Relaxed structures from a DFT study of an As vacancy near the interface of pseudomorphic In0.5Al0.5As on In0.5Ga0.5As(001)

They can include metastable forms and reference structures, such as a clean host or a free molecule. Learned potentials proposed many of the starting structures, and made any amorphous part.

A periodic cell (Al24As95Ga24In48, charge -3), relaxed in r2SCAN:
191
Lattice="11.8138 0 0 0 11.8138 0 0 0 35.1779" pbc="T T T"
As 4.303 1.488 0.716
As 10.216 1.494 0.714
As 1.604 4.471 0.716
As 7.511 4.479 0.715
As 4.312 7.398 0.715
As 10.216 7.394 0.713
As 1.607 10.395 0.716
As 7.512 10.377 0.716
In 5.911 0.03 2.217
In 0.017 0.057 2.226
Ga 2.958 2.987 2.204
Ga 8.873 2.999 2.196
In 0.01 5.943 2.22
In 5.922 5.95 2.226
Ga 2.964 8.902 2.192
Ga 8.876 8.896 2.199
As 7.511 1.53 3.64
As 1.603 7.448 3.647
As 10.249 10.362 3.648
As 1.59 1.556 3.691
As 4.314 4.463 3.656
As 10.232 4.463 3.669
As 7.52 7.439 3.67
As 4.317 10.363 3.665
Ga 2.942 0.033 5.149
Ga 8.89 0.055 5.109
In 5.921 2.998 5.147
Ga 2.961 5.968 5.13
In 0.018 3.048 5.226
Ga 8.899 5.97 5.161
In 0.029 8.913 5.179
In 5.928 8.912 5.178
As 4.307 1.524 6.572
As 10.235 1.502 6.598
As 7.518 4.491 6.583
As 4.327 7.407 6.597
As 10.246 7.449 6.633
As 1.607 10.392 6.636
As 7.564 10.398 6.567
As 1.572 4.614 6.654
In 5.956 0.056 8.017
Ga 2.928 3.032 8.021
Ga 8.892 3.021 8.059
In 5.936 5.954 8.102
Ga 2.983 8.876 8.114
Ga 8.951 8.996 8.14
In 11.733 11.786 8.159
In 0.055 6.147 8.276
As 1.605 1.532 9.434
As 4.41 10.371 9.45
As 7.515 1.537 9.487
As 4.31 4.452 9.498
As 10.249 4.496 9.531
As 7.564 7.426 9.51
As 10.39 10.202 9.731
As 1.591 7.707 9.805
Ga 2.821 11.692 10.88
Ga 8.901 11.79 10.876
In 5.875 2.94 10.991
In 0.017 2.957 10.964
Ga 2.969 5.97 10.953
In 5.932 8.863 10.975
Ga 8.96 6.016 11.058
In 1.251 9.77 11.912
As 4.243 1.395 12.35
As 10.433 7.615 12.253
As 10.179 1.487 12.391
As 7.538 4.421 12.388
As 1.596 4.458 12.422
As 4.431 7.28 12.442
As 7.525 10.35 12.422
In 11.681 11.521 13.591
Ga 2.837 8.683 13.724
Ga 2.904 2.871 13.825
Ga 8.836 2.925 13.85
In 11.724 5.958 13.802
Ga 8.913 8.775 13.804
In 5.842 11.759 13.846
In 5.949 5.795 13.91
As 1.49 1.29 15.163
As 4.222 10.218 15.244
As 7.465 1.424 15.32
As 4.274 4.336 15.332
As 10.21 4.392 15.312
As 7.507 7.346 15.332
As 1.588 7.263 15.369
As 10.158 10.285 15.36
In 11.801 2.824 16.681
In 5.85 8.811 16.737
In 11.802 8.801 16.75
Ga 2.903 11.737 16.681
In 5.878 2.884 16.791
Ga 2.904 5.793 16.801
Ga 8.85 5.857 16.772
Ga 8.807 11.748 16.784
As 4.253 1.389 18.232
As 10.184 1.426 18.247
As 1.577 10.288 18.246
As 1.548 4.296 18.255
As 7.481 4.383 18.263
As 4.277 7.314 18.252
As 10.202 7.332 18.265
As 7.445 10.27 18.269
Al 2.923 2.865 19.705
Al 8.84 2.905 19.702
In 11.793 5.828 19.693
In 5.884 5.863 19.713
Al 2.928 8.805 19.692
Al 8.83 8.807 19.702
In 5.856 11.753 19.71
In 11.788 11.762 19.694
As 1.572 1.417 21.209
As 7.476 1.431 21.184
As 4.275 4.367 21.184
As 10.185 4.376 21.202
As 1.576 7.327 21.181
As 7.486 7.341 21.204
As 4.265 10.276 21.206
As 10.184 10.287 21.189
Al 2.935 5.86 22.638
In 11.793 8.813 22.642
Al 8.836 11.775 22.639
In 5.887 2.913 22.651
In 11.795 2.911 22.659
Al 8.842 5.866 22.651
In 5.887 8.82 22.66
Al 2.927 11.762 22.659
As 4.283 1.434 24.135
As 10.186 1.433 24.134
As 1.583 4.402 24.135
As 7.486 4.4 24.136
As 4.281 7.337 24.133
As 10.192 7.343 24.136
As 1.573 10.297 24.139
As 7.489 10.312 24.135
Al 2.94 2.926 25.589
Al 8.845 2.926 25.589
In 5.893 5.881 25.606
In 11.802 5.882 25.606
Al 2.938 8.828 25.59
Al 8.847 8.836 25.589
In 5.894 11.79 25.607
In 11.796 11.786 25.605
As 1.585 1.465 27.073
As 7.494 1.467 27.076
As 4.288 4.4 27.076
As 10.196 4.401 27.073
As 1.587 7.371 27.078
As 7.494 7.374 27.074
As 4.288 10.306 27.073
As 10.194 10.307 27.077
Al 2.946 5.895 28.534
Al 8.853 5.897 28.532
Al 2.945 11.802 28.531
Al 8.852 11.804 28.533
In 5.9 2.944 28.556
In 11.806 2.944 28.556
In 5.899 8.851 28.556
In 11.807 8.851 28.557
As 4.294 1.46 30.012
As 10.201 1.461 30.014
As 1.592 4.439 30.015
As 7.5 4.439 30.014
As 4.295 7.368 30.014
As 10.202 7.368 30.014
As 1.594 10.345 30.015
As 7.5 10.346 30.015
In 5.906 0.008 31.505
In 11.812 0.007 31.505
Al 2.952 2.96 31.475
Al 8.858 2.959 31.477
In 0 5.917 31.508
In 5.906 5.913 31.505
Al 2.952 8.866 31.478
Al 8.86 8.867 31.476
As 1.599 1.505 32.95
As 7.504 1.504 32.957
As 4.301 4.428 32.954
As 10.208 4.429 32.952
As 1.6 7.413 32.96
As 7.506 7.41 32.951
As 4.303 10.336 32.952
As 10.208 10.336 32.955
Al 2.958 0.024 34.415
Al 8.864 0.023 34.423
Al 2.96 5.928 34.424
Al 8.865 5.93 34.417
In 0.006 2.978 34.453
In 5.91 2.977 34.462
In 0.006 8.889 34.464
In 5.914 8.883 34.454

A periodic cell (Al24As95Ga24In48, charge -3), relaxed in r2SCAN:
191
Lattice="11.8138 0 0 0 11.8138 0 0 0 35.1779" pbc="T T T"
As 4.276 1.499 0.712
As 10.185 1.495 0.712
As 1.575 4.478 0.711
As 7.478 4.481 0.708
As 4.277 7.405 0.713
As 10.183 7.404 0.711
As 1.565 10.396 0.705
As 7.48 10.384 0.711
In 5.876 0.036 2.209
In 11.783 0.042 2.222
Ga 2.924 2.994 2.196
Ga 8.831 2.995 2.186
In 5.878 5.944 2.214
In 11.787 5.947 2.209
Ga 2.916 8.91 2.179
Ga 8.83 8.899 2.194
As 7.464 1.537 3.645
As 10.183 4.467 3.649
As 1.553 7.458 3.645
As 4.263 10.377 3.647
As 1.556 1.543 3.664
As 4.273 4.471 3.662
As 7.46 7.445 3.659
As 10.18 10.369 3.661
Ga 2.91 0.05 5.143
Ga 8.811 0.052 5.132
Ga 2.909 5.982 5.127
Ga 8.829 5.96 5.131
In 5.868 2.995 5.157
In 11.779 3.023 5.17
In 5.851 8.915 5.155
In 11.776 8.913 5.173
As 4.262 1.526 6.601
As 10.187 1.51 6.581
As 7.461 4.497 6.584
As 1.534 4.561 6.595
As 4.259 7.437 6.611
As 10.173 7.424 6.606
As 1.559 10.399 6.611
As 7.421 10.421 6.588
Ga 2.888 3.054 8.039
In 5.818 0.042 8.138
In 11.775 0.056 8.119
Ga 8.828 3.003 8.052
In 5.868 5.967 8.092
Ga 2.904 8.917 8.131
Ga 8.793 8.933 8.051
In 11.787 6.025 8.17
As 7.465 1.545 9.506
As 1.555 1.609 9.49
As 4.257 4.498 9.527
As 10.181 4.463 9.524
As 7.449 7.459 9.535
As 10.143 10.372 9.502
As 4.197 10.419 9.615
As 1.5 7.554 9.658
Ga 8.881 0.106 11.004
In 5.902 3.037 10.987
Ga 8.826 5.945 10.991
Ga 2.895 5.983 11.024
In 5.836 8.92 11.042
Ga 2.764 0.128 11.109
In 11.701 2.929 11.056
In 11.748 9.152 11.224
As 4.373 1.52 12.414
As 1.589 4.409 12.44
As 7.504 4.462 12.448
As 10.209 7.378 12.421
As 7.533 10.348 12.431
As 4.225 7.462 12.519
As 10.373 1.275 12.571
In 1.262 10.834 13.032
Ga 8.931 2.866 13.793
Ga 2.951 2.876 13.909
In 0.013 5.915 13.893
In 5.88 5.935 13.902
Ga 8.95 8.896 13.936
In 5.92 11.802 13.89
Ga 2.837 8.956 14.069
As 1.549 1.169 15.069
As 10.474 10.462 15.099
As 7.557 1.448 15.337
As 10.254 4.355 15.316
As 4.327 4.38 15.354
As 7.553 7.358 15.351
As 4.435 10.282 15.44
As 1.61 7.304 15.455
In 0.066 2.743 16.618
In 11.761 8.883 16.732
Ga 9 11.711 16.663
Ga 2.98 11.803 16.722
In 5.948 2.902 16.788
Ga 2.961 5.804 16.836
Ga 8.906 5.844 16.772
In 6.007 8.803 16.873
As 10.252 1.417 18.23
As 1.591 4.269 18.227
As 1.629 10.297 18.235
As 4.333 1.431 18.265
As 7.536 4.392 18.274
As 4.331 7.325 18.285
As 10.245 7.341 18.262
As 7.62 10.316 18.273
Al 2.978 2.887 19.72
Al 8.907 2.901 19.687
In 0.034 5.824 19.662
In 5.936 5.864 19.733
Al 2.967 8.827 19.696
Al 8.91 8.813 19.728
In 0.038 11.767 19.69
In 5.955 11.762 19.685
As 1.621 1.429 21.212
As 7.541 1.443 21.187
As 4.321 4.381 21.205
As 10.235 4.388 21.191
As 1.619 7.329 21.171
As 7.535 7.354 21.213
As 4.332 10.299 21.187
As 10.253 10.299 21.209
In 5.934 2.912 22.65
Al 2.971 5.874 22.643
Al 8.886 5.87 22.648
In 0.033 8.81 22.648
Al 2.981 11.773 22.649
Al 8.887 11.781 22.644
In 0.022 2.919 22.653
In 5.924 8.831 22.656
As 4.321 1.444 24.138
As 10.225 1.447 24.138
As 1.615 4.412 24.137
As 7.523 4.408 24.135
As 4.314 7.353 24.136
As 10.227 7.351 24.139
As 1.622 10.307 24.135
As 7.524 10.321 24.136
Al 2.967 2.934 25.586
Al 8.873 2.933 25.59
In 0.014 5.884 25.606
In 5.92 5.884 25.599
Al 2.968 8.838 25.593
Al 8.873 8.841 25.586
In 0.016 11.787 25.596
In 5.922 11.792 25.605
As 1.606 1.472 27.07
As 7.513 1.475 27.077
As 4.308 4.412 27.075
As 10.214 4.411 27.077
As 1.606 7.381 27.078
As 7.512 7.381 27.072
As 4.309 10.318 27.078
As 10.215 10.318 27.074
In 0.004 2.944 28.549
Al 2.956 5.902 28.531
Al 8.862 5.902 28.53
Al 2.956 11.809 28.53
Al 8.864 11.808 28.53
In 5.91 2.947 28.551
In 0.002 8.853 28.552
In 5.911 8.852 28.551
As 4.297 1.471 30.014
As 10.204 1.47 30.013
As 1.595 4.445 30.011
As 7.503 4.446 30.013
As 4.297 7.377 30.015
As 10.203 7.377 30.014
As 1.596 10.353 30.013
As 7.503 10.352 30.011
In 5.899 0.007 31.499
In 11.806 0.008 31.499
Al 2.945 2.965 31.471
Al 8.852 2.963 31.473
In 5.899 5.914 31.499
In 11.806 5.914 31.499
Al 2.945 8.871 31.474
Al 8.851 8.87 31.472
As 1.584 1.512 32.948
As 7.491 7.416 32.95
As 10.192 10.344 32.95
As 7.491 1.509 32.951
As 4.286 4.438 32.951
As 10.194 4.436 32.953
As 1.583 7.416 32.952
As 4.287 10.345 32.953
Al 2.933 0.029 34.413
Al 8.841 0.024 34.416
In 5.888 2.977 34.448
In 11.796 2.976 34.45
Al 2.935 5.932 34.417
Al 8.841 5.933 34.415
In 5.888 8.882 34.449
In 11.792 8.886 34.448

A periodic cell (Al24As95Ga24In48, charge -2, net moment 1 μB), relaxed in r2SCAN:
191
Lattice="11.8138 0 0 0 11.8138 0 0 0 35.1779" pbc="T T T"
As 4.282 1.496 0.714
As 10.192 1.49 0.705
As 1.581 4.471 0.709
As 7.484 4.473 0.711
As 4.286 7.396 0.705
As 10.188 7.4 0.712
As 1.573 10.391 0.711
As 7.487 10.376 0.709
In 5.883 0.028 2.2
In 11.786 0.041 2.216
Ga 2.93 2.99 2.192
Ga 8.841 2.983 2.179
In 5.884 5.939 2.207
In 11.795 5.941 2.201
Ga 2.933 8.899 2.169
Ga 8.837 8.893 2.19
As 7.477 1.521 3.643
As 10.196 4.455 3.645
As 1.568 7.45 3.636
As 4.287 10.357 3.646
As 1.565 1.534 3.665
As 4.28 4.468 3.663
As 7.467 7.436 3.659
As 10.185 10.367 3.661
Ga 2.925 0.029 5.118
Ga 8.812 0.036 5.135
In 5.881 2.984 5.136
Ga 8.842 5.947 5.112
Ga 2.921 5.982 5.121
In 11.798 8.913 5.149
In 11.795 3.021 5.167
In 5.877 8.908 5.165
As 4.285 1.494 6.572
As 10.201 1.497 6.576
As 7.471 4.485 6.57
As 1.553 4.559 6.599
As 4.263 7.443 6.62
As 10.194 7.423 6.577
As 1.573 10.391 6.606
As 7.445 10.404 6.628
Ga 2.919 3.017 7.99
Ga 8.833 2.986 8.022
In 5.794 0.014 8.148
In 11.788 0.047 8.104
In 5.882 5.961 8.067
In 11.802 6.049 8.143
Ga 2.917 8.93 8.14
Ga 8.854 8.912 8.059
As 7.479 1.512 9.484
As 1.588 1.587 9.466
As 4.289 4.445 9.476
As 10.18 4.482 9.475
As 7.475 7.445 9.514
As 10.248 10.313 9.549
As 1.515 7.56 9.675
As 4.148 10.441 9.675
Ga 8.882 0.036 10.928
In 11.762 2.996 10.937
Ga 2.906 5.916 10.928
In 5.919 3.002 10.963
Ga 8.837 5.928 10.969
In 5.876 8.944 10.979
Ga 2.676 0.147 11.239
In 0.039 9.112 11.369
As 10.348 1.363 12.41
As 4.369 1.539 12.427
As 1.609 4.409 12.416
As 7.576 4.378 12.426
As 4.364 7.301 12.362
As 10.202 7.358 12.424
As 7.548 10.343 12.421
In 0.554 11.431 13.066
In 5.945 0.013 13.852
Ga 2.977 2.918 13.912
Ga 8.957 2.853 13.865
In 5.96 5.851 13.881
In 11.811 5.872 13.857
Ga 8.936 8.869 13.925
Ga 3.546 8.254 14.454
As 1.54 1.282 15.13
As 10.427 10.448 15.129
As 10.248 4.373 15.344
As 7.529 7.371 15.344
As 7.553 1.442 15.352
As 4.326 4.409 15.366
As 1.551 7.279 15.446
As 4.336 10.384 15.362
In 0.026 2.787 16.689
Ga 8.97 11.725 16.706
Ga 2.929 0.038 16.756
In 5.938 2.92 16.799
Ga 8.892 5.886 16.779
In 5.899 8.822 16.794
In 11.776 8.918 16.755
Ga 2.933 5.81 16.863
As 7.557 10.295 18.23
As 4.328 1.447 18.273
As 10.23 1.418 18.256
As 1.578 4.284 18.26
As 7.53 4.415 18.268
As 4.306 7.34 18.285
As 10.25 7.363 18.258
As 1.621 10.323 18.253
Al 2.975 2.899 19.741
Al 8.885 2.919 19.7
In 0.019 5.846 19.692
In 5.925 5.881 19.734
Al 2.961 8.839 19.715
Al 8.879 8.824 19.711
In 0.022 11.779 19.724
In 5.946 11.763 19.693
As 1.613 1.443 21.22
As 7.521 1.455 21.185
As 4.314 4.401 21.207
As 10.221 4.397 21.195
As 1.605 7.35 21.182
As 7.523 7.368 21.206
As 4.323 10.309 21.192
As 10.223 10.302 21.2
Al 8.87 11.792 22.645
In 0.009 2.932 22.667
In 5.919 2.922 22.66
Al 2.961 5.889 22.651
Al 8.871 5.882 22.652
In 0.007 8.822 22.657
In 5.915 8.839 22.667
Al 2.97 11.782 22.659
As 4.311 1.451 24.141
As 10.213 1.452 24.136
As 1.606 4.424 24.138
As 7.512 4.417 24.134
As 4.307 7.361 24.139
As 10.213 7.356 24.141
As 1.606 10.316 24.133
As 7.514 10.332 24.136
Al 2.957 2.942 25.591
Al 8.864 2.94 25.591
In 0.004 5.893 25.613
In 5.91 5.891 25.607
Al 2.957 8.846 25.594
Al 8.863 8.849 25.591
In 0.005 11.795 25.603
In 5.913 11.8 25.613
As 1.599 1.479 27.071
As 7.508 1.482 27.077
As 4.301 4.415 27.076
As 10.207 4.413 27.076
As 1.6 7.387 27.077
As 7.505 7.387 27.073
As 4.301 10.321 27.076
As 10.209 10.322 27.075
Al 2.951 5.906 28.533
Al 8.857 5.905 28.53
Al 2.95 11.812 28.53
Al 8.858 11.812 28.532
In 11.811 2.949 28.553
In 5.905 2.951 28.555
In 5.903 8.857 28.555
In 11.811 8.858 28.555
As 4.294 1.471 30.012
As 10.201 1.471 30.014
As 1.592 4.447 30.011
As 7.501 4.447 30.012
As 4.293 7.379 30.015
As 10.201 7.377 30.012
As 1.594 10.354 30.013
As 7.5 10.354 30.012
In 5.897 0.009 31.498
In 11.805 0.009 31.499
Al 2.944 2.964 31.469
Al 8.851 2.964 31.474
In 5.898 5.915 31.498
In 11.804 5.917 31.499
Al 2.943 8.872 31.475
Al 8.851 8.87 31.47
As 1.587 1.509 32.947
As 4.289 4.434 32.949
As 7.494 7.412 32.949
As 10.195 10.341 32.949
As 7.492 1.506 32.951
As 10.195 4.436 32.953
As 1.584 7.414 32.953
As 4.287 10.344 32.954
Al 2.935 0.027 34.414
Al 8.845 0.019 34.412
In 5.891 2.975 34.445
In 11.8 2.974 34.443
Al 2.939 5.927 34.411
Al 8.844 5.929 34.415
In 5.893 8.879 34.442
In 11.797 8.885 34.447

A periodic cell (Al24As95Ga24In48, charge -2, net moment 1 μB), relaxed in r2SCAN:
191
Lattice="11.8138 0 0 0 11.8138 0 0 0 35.1779" pbc="T T T"
As 4.287 1.497 0.717
As 10.197 1.492 0.716
As 1.584 4.473 0.715
As 7.489 4.474 0.716
As 4.288 7.402 0.717
As 10.193 7.401 0.716
As 1.578 10.392 0.715
As 7.491 10.377 0.715
In 5.889 0.033 2.206
In 11.794 0.04 2.224
Ga 2.936 2.993 2.197
Ga 8.845 2.988 2.188
In 5.89 5.942 2.213
In 11.799 5.943 2.207
Ga 2.935 8.907 2.183
Ga 8.842 8.894 2.195
As 1.567 7.454 3.645
As 1.573 1.538 3.671
As 7.48 1.526 3.651
As 4.286 4.47 3.667
As 10.199 4.461 3.655
As 7.476 7.437 3.667
As 4.29 10.37 3.658
As 10.191 10.366 3.668
Ga 2.933 0.046 5.138
Ga 8.823 0.043 5.14
In 5.886 2.99 5.148
Ga 2.926 5.987 5.123
Ga 8.844 5.951 5.131
In 11.798 3.019 5.17
In 5.883 8.913 5.168
In 11.793 8.909 5.165
As 4.29 1.518 6.6
As 10.203 1.504 6.587
As 7.477 4.487 6.588
As 1.556 4.562 6.596
As 4.276 7.441 6.617
As 10.192 7.422 6.607
As 1.576 10.395 6.607
As 7.453 10.41 6.626
Ga 8.84 2.991 8.049
Ga 2.919 3.052 8.02
In 11.802 0.057 8.107
In 5.887 5.965 8.082
Ga 2.93 8.933 8.124
Ga 8.837 8.916 8.077
In 5.826 0.032 8.154
In 11.794 6.014 8.158
As 7.499 1.519 9.518
As 1.577 1.616 9.467
As 4.289 4.483 9.52
As 10.187 4.463 9.523
As 7.46 7.453 9.542
As 10.221 10.355 9.541
As 1.544 7.529 9.643
As 4.181 10.433 9.643
Ga 8.905 0.066 11.003
In 11.734 2.939 11.017
In 5.922 3.015 10.98
Ga 8.831 5.935 10.985
Ga 2.922 5.952 11.008
In 5.838 8.924 11.027
Ga 2.717 0.144 11.14
In 11.811 9.041 11.242
As 4.367 1.522 12.411
As 1.595 4.408 12.434
As 7.532 10.342 12.432
As 10.42 1.264 12.53
As 7.533 4.43 12.45
As 4.227 7.449 12.494
As 10.202 7.361 12.451
In 1.006 11.087 13.102
Ga 8.952 2.833 13.831
Ga 2.967 2.896 13.899
In 0.003 5.881 13.899
In 5.89 5.919 13.895
Ga 8.935 8.897 13.939
In 5.909 11.801 13.876
Ga 2.753 8.908 13.982
As 1.571 1.223 15.116
As 10.454 10.451 15.118
As 7.541 1.433 15.337
As 10.239 4.349 15.331
As 7.535 7.365 15.343
As 4.326 4.39 15.353
As 1.573 7.302 15.443
As 4.342 10.285 15.355
In 0.036 2.755 16.659
Ga 8.976 11.711 16.678
Ga 2.968 11.792 16.741
In 5.941 2.905 16.792
Ga 2.957 5.817 16.831
Ga 8.882 5.852 16.779
In 5.935 8.806 16.821
In 11.746 8.879 16.751
As 10.233 1.405 18.241
As 1.584 4.283 18.222
As 1.612 10.297 18.24
As 7.567 10.304 18.237
As 4.327 1.426 18.257
As 7.522 4.394 18.274
As 4.314 7.329 18.281
As 10.228 7.337 18.262
Al 2.967 2.887 19.715
Al 8.891 2.902 19.694
In 0.02 5.825 19.674
In 5.922 5.866 19.737
Al 2.953 8.828 19.704
Al 8.874 8.812 19.712
In 0.024 11.763 19.708
In 5.944 11.76 19.694
As 1.611 1.434 21.207
As 7.526 1.443 21.186
As 4.308 4.379 21.197
As 10.224 4.384 21.19
As 1.605 7.331 21.171
As 7.519 7.356 21.209
As 4.321 10.296 21.186
As 10.226 10.291 21.195
Al 2.96 5.872 22.643
Al 8.874 5.87 22.647
In 0.012 8.81 22.648
Al 2.97 11.774 22.649
Al 8.874 11.778 22.644
In 0.012 2.919 22.66
In 5.921 2.913 22.655
In 5.912 8.831 22.665
As 4.311 1.441 24.136
As 10.216 1.442 24.135
As 1.607 4.412 24.136
As 7.514 4.409 24.132
As 4.305 7.348 24.134
As 10.216 7.347 24.137
As 1.608 10.306 24.128
As 7.514 10.321 24.135
Al 2.961 2.933 25.588
Al 8.866 2.931 25.589
In 0.007 5.885 25.609
In 5.913 5.884 25.603
Al 2.958 8.837 25.59
Al 8.866 8.84 25.588
In 0.009 11.786 25.6
In 5.915 11.792 25.61
As 1.602 1.471 27.07
As 7.509 1.474 27.076
As 4.304 4.409 27.075
As 10.209 4.407 27.075
As 1.601 7.38 27.077
As 7.507 7.38 27.072
As 4.303 10.314 27.075
As 10.211 10.315 27.074
Al 2.954 5.9 28.532
Al 8.86 5.9 28.531
Al 2.954 11.807 28.531
Al 8.862 11.807 28.531
In 0.001 2.943 28.552
In 5.908 2.946 28.554
In 0 8.853 28.555
In 5.907 8.852 28.554
As 4.297 1.467 30.014
As 10.204 1.467 30.015
As 1.595 4.443 30.013
As 7.503 4.443 30.014
As 4.297 7.375 30.016
As 10.204 7.374 30.015
As 7.503 10.35 30.013
As 1.596 10.35 30.014
In 5.902 0.006 31.5
In 11.809 0.007 31.5
Al 2.948 2.962 31.473
Al 8.855 2.961 31.476
In 5.902 5.913 31.5
In 11.809 5.914 31.501
Al 2.948 8.869 31.477
Al 8.854 8.868 31.474
As 1.59 1.507 32.951
As 7.497 1.504 32.955
As 4.292 4.435 32.955
As 10.199 4.434 32.956
As 1.589 7.413 32.957
As 7.497 7.411 32.953
As 4.291 10.343 32.957
As 10.199 10.341 32.954
Al 2.94 0.027 34.417
Al 8.85 0.021 34.419
In 5.896 2.975 34.448
In 11.804 2.974 34.448
Al 2.943 5.93 34.419
Al 8.848 5.929 34.418
In 5.896 8.88 34.447
In 11.802 8.885 34.45

A periodic cell (Al24As95Ga24In48, charge -1), relaxed in r2SCAN:
191
Lattice="11.8138 0 0 0 11.8138 0 0 0 35.1779" pbc="T T T"
As 4.296 1.46 0.733
As 10.202 1.463 0.727
As 1.591 4.436 0.728
As 7.495 4.437 0.735
As 4.298 7.366 0.728
As 10.202 7.368 0.73
As 1.591 10.345 0.741
As 7.498 10.343 0.726
In 11.808 0.012 2.224
Ga 2.94 2.947 2.206
Ga 8.852 2.948 2.206
In 5.894 5.904 2.226
In 11.808 5.905 2.216
Ga 2.946 8.845 2.209
Ga 8.85 8.858 2.203
In 5.9 11.806 2.218
As 1.576 1.503 3.694
As 7.497 1.474 3.677
As 4.296 4.415 3.681
As 10.216 4.419 3.673
As 1.595 7.368 3.686
As 7.485 7.395 3.681
As 4.299 10.326 3.673
As 10.22 10.323 3.667
Ga 8.86 5.909 5.134
Ga 2.933 11.806 5.143
Ga 8.868 11.805 5.142
In 5.892 2.941 5.158
In 0 2.992 5.203
Ga 2.937 5.872 5.181
In 0.012 8.865 5.155
In 5.883 8.859 5.175
As 4.282 1.466 6.612
As 10.239 1.454 6.618
As 7.497 4.433 6.59
As 4.277 7.372 6.63
As 10.239 7.37 6.597
As 1.587 10.347 6.627
As 7.503 10.341 6.608
As 1.579 4.447 6.722
Ga 8.874 2.958 8.047
In 5.895 0.007 8.073
In 5.891 5.89 8.073
Ga 2.926 8.857 8.123
Ga 8.891 8.856 8.055
In 0.025 0.015 8.15
Ga 2.915 2.857 8.173
In 0.016 6.014 8.199
As 7.476 1.514 9.499
As 4.265 4.442 9.533
As 10.258 4.392 9.529
As 7.559 7.335 9.483
As 4.355 10.293 9.53
As 10.219 10.322 9.549
As 1.691 1.279 9.728
As 1.504 7.594 9.732
Ga 8.836 0.021 10.938
In 5.987 8.811 10.93
In 0.043 2.887 10.983
In 5.888 2.977 10.981
Ga 8.899 5.879 10.978
Ga 2.91 5.957 10.983
In 11.807 9.233 11.407
Ga 3.085 11.403 11.396
As 10.225 1.433 12.426
As 1.585 4.434 12.438
As 7.504 4.432 12.431
As 4.333 7.408 12.39
As 10.212 7.379 12.432
As 7.502 10.341 12.431
As 4.357 1.466 12.452
Ga 3.069 9.303 13.449
In 11.799 11.379 13.507
In 5.976 0.05 13.931
Ga 2.916 2.886 13.864
Ga 8.897 2.957 13.882
In 5.871 5.892 13.898
In 0.041 5.975 13.912
Ga 8.834 8.821 13.896
As 1.49 1.264 15.125
As 1.705 7.59 15.143
As 4.26 4.399 15.325
As 10.255 4.436 15.331
As 10.202 10.308 15.337
As 4.342 10.364 15.322
As 7.548 1.525 15.383
As 7.472 7.352 15.36
In 0.011 2.833 16.687
Ga 2.914 5.985 16.68
In 0.03 8.825 16.738
Ga 2.914 11.81 16.72
In 5.882 2.966 16.812
Ga 8.868 5.885 16.796
In 5.881 8.836 16.803
Ga 8.88 11.809 16.796
As 1.579 4.413 18.146
As 4.269 1.458 18.233
As 10.229 7.374 18.246
As 1.588 10.332 18.242
As 10.231 1.46 18.271
As 7.496 4.432 18.276
As 4.274 7.364 18.256
As 7.489 10.337 18.254
Al 8.856 2.941 19.714
Al 2.931 2.969 19.666
In 5.888 5.906 19.73
In 11.809 5.854 19.681
Al 2.93 8.857 19.705
Al 8.858 8.852 19.698
In 0.009 11.794 19.732
In 5.875 11.805 19.713
As 1.6 1.495 21.181
As 7.489 1.471 21.183
As 4.282 4.411 21.181
As 10.204 4.411 21.193
As 1.581 7.361 21.169
As 7.5 7.391 21.188
As 4.286 10.318 21.194
As 10.203 10.318 21.191
Al 2.941 0.002 22.643
Al 2.937 5.898 22.642
Al 8.849 5.9 22.644
Al 8.845 11.803 22.644
In 5.89 2.944 22.659
In 11.805 2.943 22.668
In 11.802 8.835 22.656
In 5.896 8.856 22.668
As 4.292 1.46 24.135
As 10.196 1.457 24.13
As 1.591 4.433 24.134
As 7.494 4.431 24.126
As 4.29 7.365 24.128
As 10.197 7.364 24.135
As 1.588 10.336 24.12
As 7.498 10.34 24.136
Al 2.941 2.947 25.593
Al 8.846 2.946 25.587
In 5.893 5.899 25.61
In 11.801 5.898 25.615
Al 2.94 8.854 25.585
Al 8.848 8.852 25.592
In 5.895 11.807 25.615
In 11.8 11.801 25.607
As 1.588 1.477 27.073
As 7.498 1.482 27.077
As 4.292 4.413 27.077
As 10.197 4.41 27.075
As 1.591 7.389 27.074
As 7.495 7.386 27.075
As 4.29 10.318 27.074
As 10.198 10.319 27.077
Al 2.941 5.901 28.536
Al 8.848 5.899 28.535
Al 2.94 11.806 28.535
Al 8.849 11.807 28.537
In 5.895 2.947 28.561
In 11.801 2.945 28.559
In 5.894 8.853 28.56
In 11.803 8.854 28.561
As 4.291 1.458 30.019
As 10.199 1.459 30.021
As 1.59 4.435 30.02
As 7.498 4.435 30.02
As 4.291 7.366 30.021
As 10.198 7.365 30.019
As 1.591 10.342 30.02
As 7.497 10.342 30.02
Al 2.942 2.946 31.483
Al 8.848 2.948 31.483
In 5.896 5.901 31.507
In 11.802 5.902 31.509
Al 2.941 8.855 31.484
Al 8.849 8.854 31.482
In 5.895 11.808 31.508
In 11.803 11.808 31.508
As 1.592 1.48 32.967
As 7.496 1.483 32.965
As 4.294 4.412 32.964
As 10.199 4.414 32.965
As 1.589 7.392 32.968
As 7.499 7.388 32.964
As 4.293 10.32 32.966
As 10.2 10.32 32.964
Al 2.943 5.901 34.428
Al 8.848 5.901 34.432
Al 2.943 11.806 34.434
Al 8.85 11.809 34.428
In 5.896 2.949 34.458
In 11.803 2.95 34.454
In 5.897 8.854 34.454
In 11.803 8.861 34.461
